Calculations on the AlZnV$_4$C$_2$(11-20) surface (P-6m2) (5.8 Å film) with r²SCAN yield a work function of 3.7 eV.
With GGA-PBEsol, we obtain for PdRb$_2$Br$_3$I (Amm2) an energy of formation of -1.3 eV/atom.
With GAM, we obtain for the CuNi$_5$(11-20) surface (P-6m2) (7.4 Å film) (remark: doubtful: it includes the strain energy of another functional's geometry) a surface energy of 2.2 J/m2.
Calculations on the (100) surface of Mg2CdS2Se (Cmc21) (18.5 Å film) with optB86b-vdW (remark: doubtful: it includes the strain energy of another functional's geometry) yield a surface energy of 0.7 J/m2.
Calculations on ordered Mg$_{2.5}$Zn$_{0.5}$Ga (P6$_3$/mmc) with rMS-RPBEl yield a density of states within about 0.4 eV of the Fermi level of 0.280 states/eV per atom.
Calculations on the InAuPdLa(11-20) surface (R3m) (9.4 Å film) with optB86b-vdW yield a density of states within about 0.2 eV of the Fermi level of 0.642 states/eV per atom.
With PET-OMAD-S (machine-learned potential), we obtain for ordered Cs$_{0.5}$Rb$_{0.5}$NbN$_2$ (F-43m) a bulk modulus of 98 GPa.
With GGA-PBEsol, we obtain for the Zn$_2$CuAg(11-20) surface (R-3m) (5.5 Å film) (remark: doubtful) a density of states within about 0.2 eV of the Fermi level of 0.321 states/eV per atom.
With LDA, we obtain for a substitutional Cd impurity at the Bi site (site 1 of 2) in InBi$_2$Sb$_3$Te$_9$ (P3m1) (1 in 6) (remark: doubtful: it includes the strain energy of another functional's geometry) a substitution energy of 0.2 eV.
Calculations on a substitutional Rh impurity at the Mg site in wolframite-type magnesium tungstate (1 in 4) with r²SCAN yield a net spin moment of the cell of 1 μB and a largest spin moment on one atom of 0.587 μB.
With GGA-PBEsol, we obtain for a substitutional Al impurity at the Mn site in Cu3Au-type Pt$_3$Mn (1 in 8) a substitution energy of -1.5 eV.
Calculations on KNa2YBr5Cl (P1) with r²SCAN yield an energy of formation of -2.1 eV/atom.
With AM05, we obtain for PbBrI (P-62m) a hole mass (harmonic mean over directions) of 0.707 m_e, a shear modulus (Hill average) of 7.01 GPa, a Young's modulus (Hill average) of 19.76 GPa, an elastic constant C11 of 42.68 GPa, an elastic constant C12 of 39.33 GPa and an elastic constant C13 of 29.68 GPa.
Calculations on a neutral Ag vacancy in AgCu3Al2 (P3m1) (54-atom cell) with r²SCAN yield a density of states within about 0.4 eV of the Fermi level of 0.286 states/eV per atom.
Calculations on the BaCF(010) surface (C2/m) (8.7 Å film) with r²SCAN+rVV10 yield a calculated smallest direct gap of 3.276 eV.
With r²SCAN+rVV10, we obtain for the AlAgCo$_2$(11-20) surface (P3m1) (5.4 Å film) a work function of 4.2 eV.
Calculations on Ga3PAs2 (Pm) with r²SCAN yield a lattice constant a of 6.852 Å, a lattice constant b of 3.958 Å and a lattice constant c of 9.684 Å.
Calculations on the PtCaGeSi$_2$(100) surface (I4mm) (10.7 Å film) with MGGAC yield a density of states within about 0.2 eV of the Fermi level of 0.303 states/eV per atom.
Calculations on a neutral missing Ga atom (site 4 of 4) in ordered Ga$_{0.8}$Al$_{0.2}$P$_{0.6}$As$_{0.4}$ (Cm) (30-atom cell, from the pure elements) with PBEsol+D3(BJ) (remark: doubtful: it includes the strain energy of another functional's geometry) yield a defect formation energy of 4.4 eV.
Calculations on GaSc$_2$YO (Cmcm) with MACE-MPA-0 (machine-learned potential) yield a bulk modulus of 92 GPa.
Calculations on the (100) surface of PtPd5 (C2/m) (6.7 Å film) with r²SCAN+SOC (remark: doubtful: it includes the strain energy of another functional's geometry) yield a surface energy of 1.6 J/m2.
With HSE, we obtain for NbVO$_4$ (Pmma) (remark: doubtful: the result may owe much to the strain of another method's geometry) a density of states within about 0.4 eV of the Fermi level of 0.176 states/eV per atom, a spin polarisation near the Fermi level of 49.02 % and a largest spin moment on one atom of 1.273 μB.
With r²SCAN, we obtain for BiCa$_4$Sb$_3$O$_{14}$ (C2/m) a hole mass (harmonic mean over directions) of 1.664 m_e and an energy of mixing from Ca2Bi2O7 and Ca2Sb2O7 in the Imma structure of 11.31 meV/atom.
With PET-OMAD-S (machine-learned potential), we obtain for a substitutional Al impurity at the In site (next to 6 Au and 4 Cu) in In$_2$CuAu$_3$ (P4mm) (1 in 8) a substitution energy of -0.6 eV.
With r²SCAN+SOC, we obtain for neutral Ta on the W site (8-fold site) in Mo$_4$W$_2$Ta (I4mm) (35-atom cell, from the pure elements) a defect formation energy of -0.5 eV.
With r²SCAN+rVV10, we obtain for MnGeCl$_4$ (C2/m) a volume of 24 Å³/atom.
Calculations on VSnInBr$_6$ (P312) with LC-ωPBE (remark: doubtful: it relaxed to a cell whose proportions differ from the given one's by over 8%) yield a calculated widest gap near the Fermi level of 4.736 eV, a calculated gap between filled and empty levels of 4.736 eV and a largest spin moment on one atom of 2.686 μB.
Calculations on a neutral K vacancy in KAgO2 (Pmmm) (32-atom cell, from the pure elements) with r²SCAN+D3(BJ)-ATM yield a defect formation energy of 4.1 eV.
With HSE, we obtain for a (100)-oriented slab of Co$_3$FeSc$_4$ (about 9 Å thick ({110} on the underlying cubic axes), with Ni for the outermost Co) a net moment of 0.2 μB/atom.
Calculations on YSc4Ir5 (P4/mmm) with r²SCAN+rVV10 yield an energy of formation of -1.0 eV/atom.
With r²SCANh, we obtain for a substitutional In impurity at the Si site (6-fold site) in HfGe$_2$Si$_3$N$_8$ (C2/m) (1 in 6) (remark: doubtful) a calculated widest gap near the Fermi level of 1.506 eV, a net spin moment of the cell of 1 μB and a largest spin moment on one atom of 0.175 μB.
Calculations on a neutral Ba-on-Ca antisite in Ba9SrCa2 (P4/mmm) (24-atom cell, from the pure elements) with WC (remark: doubtful: it includes the strain energy of another functional's geometry) yield a defect formation energy of -0.2 eV.